Calculated properties

CaMg2P2 (space group P-3m1), P vacancy (VP) / the study of a defect (r2SCAN+rVV10, against HSE06's band edges) / E_form (mid-gap Fermi level, growth conditions favoring the defect): 1.01 eV